| Formula | Space group | Case | Functional | Density of states within about 0.4 eV of the Fermi energy [states/eV per atom] |
|---|---|---|---|---|
| CaYAuGe (calcium yttrium gold germanide) | F$\bar{4}$3m, #216 | Ga atom occupying a Ge lattice site (Ga$_{\mathrm{Ge}}$), 1 in 8 | HISS | 0.222 |
| Pd$_5$SnSe (palladium tin selenide) | P4/mmm, #123 | neutral Se-on-Pd antisite defect (Se$_{\mathrm{Pd}}$) (12-fold site), 28-atom cell | r²SCAN | 0.518 |